Simulation summary

At the HSE12s level, BeZnS$_{2}$ (I$\bar{4}$2d) shows a calculated minimum direct band gap of 4.192 eV.

According to HSE06+BSE, SrY2O4 (Fd-3m) has a refractive index n at 589 nm with electron-hole interaction of 1.992.